Simulation summary

Compound, Symmetry, System, Method, Remark, Result
Cu3AsS4, P-43m, -1% biaxial strain in the (111) plane, DFT-PBEsol, -, "density of states within about 0.2 eV of the Fermi level 0.298 states/eV per atom; energy relative to the unstrained cell 1.656 meV/atom; mean in-plane stress, positive in tension -1.435 GPa"
Ge2C3, "Imm2, #44", with the lattice vectors of Si2C3, r2SCAN+rVV10, -, density of states within about 0.2 eV of the Fermi level 0.161 states/eV per atom
B3N2As, "Fmm2, #42", -, r2SCAN+D3(BJ), -, density of states within about 0.2 eV of the Fermi level 0.103 states/eV per atom
Ba2RuCdN, P4/mmm, -, r2SCAN+SOC, -, density of states within about 0.2 eV of the Fermi level 0.519 states/eV per atom
MnPt2, C2/m, -, DFT-r2SCAN, -, density of states within about 0.2 eV of the Fermi level 0.592 states/eV per atom; largest spin moment on one atom 4.056 μB
Pb2NbTaO6, "P4/mmm, #123", external pressure of 4 GPa, rVV10, -, density of states within about 0.2 eV of the Fermi level 0.425 states/eV per atom
Fe3PtO, "Pm-3m, #221", ferromagnetic alignment, PBEsol+SOC, -, "density of states within about 0.2 eV of the Fermi level 0.888 states/eV per atom; largest spin moment on one atom 2.459 μB; largest orbital moment on one atom, in size 0.121 μB"
Sc2ZrNiCu2Al3, "Amm2, #38", "biaxially strained by +2.25% in the (100) plane, cell otherwise fixed", DFT-PBEsol, -, "density of states within about 0.2 eV of the Fermi level 0.561 states/eV per atom; energy relative to the unstrained cell 11.89 meV/atom; mean in-plane stress, positive in tension 5.132 GPa"
Ni4In, "Imma, #74", -, TASK, -, density of states within about 0.2 eV of the Fermi level 0.823 states/eV per atom; spin polarisation near the Fermi level -51.82 %; largest spin moment on one atom 0.508 μB
Cu, -, "uniaxial ε_[001] = +3%, ε_⊥ = 0", DFT-r2SCAN, -, "density of states within about 0.2 eV of the Fermi level 0.288 states/eV per atom; mean Fermi velocity 11.42 10⁵ m/s; energy relative to the unstrained cell 5.774 meV/atom; uniaxial stress, positive in tension 5.630 GPa"
Y2W, "I4/mmm, #139", external pressure of 4 GPa, r2SCAN+SOC, -, density of states within about 0.2 eV of the Fermi level 1.253 states/eV per atom; mean Fermi velocity 3.382 10⁵ m/s
Ba2NiCuAs2, "P-6m2, #187", with the lattice vectors of Sr2NiCuAs2, DFT-HSE06, -, density of states within about 0.2 eV of the Fermi level 0.290 states/eV per atom
ZrI2, P-3m1, -, DFT (LDA), -, density of states within about 0.2 eV of the Fermi level 0.602 states/eV per atom; mean Fermi velocity 3.114 10⁵ m/s
V3Co, Pm-3n, -1% uniaxial strain along [001], DFT-PBEsol, -, "density of states within about 0.2 eV of the Fermi level 0.771 states/eV per atom; energy relative to the unstrained cell 1.517 meV/atom; uniaxial stress, positive in tension -4.021 GPa"
UWN4, "P4/mmm, #123", "biaxially strained by +1.5% in the (001) plane, cell otherwise fixed", SG4, -, "density of states within about 0.2 eV of the Fermi level 0.420 states/eV per atom; energy relative to the unstrained cell 10.85 meV/atom; mean in-plane stress, positive in tension 10.72 GPa"
SnNS3, R-3, "-3.6% uniaxial strain along [11-20], other dimensions held", vdW-DF-cx, -, density of states within about 0.2 eV of the Fermi level 0.220 states/eV per atom
Hf2PdSb3, "P-4m2, #115", -, HSE12s, -, density of states within about 0.2 eV of the Fermi level 0.341 states/eV per atom
Hf4FeCu3, Pmmm, "+2.4% biaxial strain in the (001) plane, other dimensions held", DFT-PBEsol, -, "density of states within about 0.2 eV of the Fermi level 1.045 states/eV per atom; energy relative to the unstrained cell 18.02 meV/atom; mean in-plane stress, positive in tension 7.247 GPa"
YZrCo2, "P4/mmm, #123", -, PBEsol+SOC, -, "density of states within about 0.2 eV of the Fermi level 0.773 states/eV per atom; largest spin moment on one atom 0.575 μB; largest orbital moment on one atom, in size 0.035 μB"
BaSrZnLaTe4, "P2/m, #10", -, DFT-r2SCAN, -, density of states within about 0.2 eV of the Fermi level 0.546 states/eV per atom; shear modulus (Hill average) 15.80 GPa; Young's modulus (Hill average) 40.71 GPa; Poisson's ratio (Hill average) 0.288; longitudinal speed of sound in a polycrystal 3.115 km/s; transverse speed of sound in a polycrystal 1.699 km/s
PbGeSi, "P-3m1, #164", -, WC, doubtful, density of states within about 0.2 eV of the Fermi level 0.509 states/eV per atom
Hf2NbIn, "Cmcm, #63", -, DFT-PBEsol, -, density of states within about 0.2 eV of the Fermi level 0.886 states/eV per atom; shear modulus (Hill average) 49.38 GPa; Young's modulus (Hill average) 131.0 GPa; Poisson's ratio (Hill average) 0.326; longitudinal speed of sound in a polycrystal 4.044 km/s; transverse speed of sound in a polycrystal 2.054 km/s
LaRuGe, "P4/nmm, #129", -, optB88-vdW, -, density of states within about 0.2 eV of the Fermi level 0.790 states/eV per atom
Pt, R-3m, -, HISS+SOC, -, density of states within about 0.2 eV of the Fermi level 1.033 states/eV per atom; mean Fermi velocity 5.609 10⁵ m/s
Hf3RuC2N2, R-3m, on the lattice of Hf3TaC2N2, DFT-r2SCAN, "doubtful: the average over energy may be far from the value at the Fermi level itself, and can even change the other way", density of states within about 0.2 eV of the Fermi level 0.367 states/eV per atom
AuSi4Sb2, "C2/m, #12", -2% isotropic strain within the (001) plane, DFT-PBEsol, -, "density of states within about 0.2 eV of the Fermi level 0.304 states/eV per atom; energy relative to the unstrained cell 9.065 meV/atom; mean in-plane stress, positive in tension -3.533 GPa"
Au, -, uniaxial strain ε = +2.4% along [110], HSEsol, -, density of states within about 0.2 eV of the Fermi level 0.232 states/eV per atom; mean Fermi velocity 16.50 10⁵ m/s
InAlSb2, "P63mc, #186", with the lattice vectors of GaAlSb2, mBEEF, -, density of states within about 0.2 eV of the Fermi level 0.313 states/eV per atom
D0a NbNi3, -, uniaxial strain ε = -3% along [100], optB88-vdW, -, "density of states within about 0.2 eV of the Fermi level 0.659 states/eV per atom; energy relative to the unstrained cell 9.759 meV/atom; uniaxial stress, positive in tension -8.306 GPa"
Co5WSi4, "P4/mmm, #123", -, DFT-PBEsol, -, density of states within about 0.2 eV of the Fermi level 0.659 states/eV per atom; spin polarisation near the Fermi level -3.55 %; shear modulus (Hill average) 78.04 GPa; Young's modulus (Hill average) 211.7 GPa; elastic constant C11 369.2 GPa; elastic constant C12 134.9 GPa
CoPt3Ni4, "Imm2, #44", +2% isotropic strain within the (100) plane, HISS, "doubtful: the cells may be in different spin or electronic states, so their differences needn't come from the stated change", density of states within about 0.2 eV of the Fermi level 0.254 states/eV per atom; spin polarisation near the Fermi level -33.58 %; largest spin moment on one atom 2.426 μB
ThCu2Sb2, "P-3m1, #164", "biaxially strained by +2.25% in the (0001) plane, cell otherwise fixed", DFT-HSE06, -, density of states within about 0.2 eV of the Fermi level 0.064 states/eV per atom